DFT results

crystal & symmetry & case & functional & result & experiment \\
\hline
SrCuSb2O5 & R-3 & - & r²SCAN & ρ 5.64 g cm⁻³; decomposition energy (negative if stable) 76 meV per atom; energy of cohesion 4.52 eV/atom; D(EF) 0.03 per eV per atom & - \\
anhydrite (CaSO₄) & - & - & r²SCAN & ρ 2.97 g cm⁻³; decomposition energy (negative if stable) -255 meV per atom; energy of cohesion 5.13 eV/atom & density 2.963 g/cm³ (anhydrite, single crystal, 298 K), cohesive energy 2887.8 kJ/mol (298.15 K, enthalpy of atomisation at 298 K) \\
Fe-Hg-Sn compound FeHgSn₂ & P1, #1 & - & r²SCAN & ρ 7.49 g cm⁻³; decomposition energy (negative if stable) 46 meV per atom; energy of cohesion 2.87 eV/atom & - \\
Nb₃Ba₃HO₈ & C2/m, #12 & - & r²SCAN & bulk modulus K 153 GPa & - \\
iron chromium oxide (Fe₃CrO₆) & Cm, #8 & - & r²SCAN+U & largest local moment 3.90 μ_B; μ0M 0.21 T; magnetic energy difference ΔE = E_other − EFM (lowest-energy other order) -189.9 meV per magnetic atom & - \\
Co-Be compound Co₂Be & I4/mcm, #140 & (310) surface & r²SCAN & E_surf 2.57 J m⁻² & - \\
zinc iridium molybdenum sulfide (ZnIrMoS₄) & Imm2, #44 & - & r²SCAN & shear modulus G 44 GPa; Young's modulus 116 GPa & - \\
Sn₂₄Si₁₁P & P-3, #147 & no spin & r²SCAN & ΔEf 0.04 eV/atom & - \\